{"compound": "CaO", "space_group": "Fm-3m", "system": "in shear on (111) along [11-2], other stresses relaxed", "method": "DFT-r2SCAN", "minimum phonon frequency over q-points commensurate with a small supercell at a shear strain of 14% (excluding acoustic modes at Γ, imaginary given as negative) [THz]": 4.12, "minimum phonon frequency over q-points commensurate with a small supercell at a shear strain of 17.5% (excluding acoustic modes at Γ, imaginary given as negative) [THz]": 2.63}
{"compound": "titanium disilicide", "space_group": "#180", "system": "C40 structure, in shear on (0001) along [-12-10], other stresses relaxed", "method": "DFT-r2SCAN", "remark": "past the first instability in r2SCAN", "minimum optical phonon frequency at Γ (27% shear strain, imaginary shown as negative) [THz]": 2.93}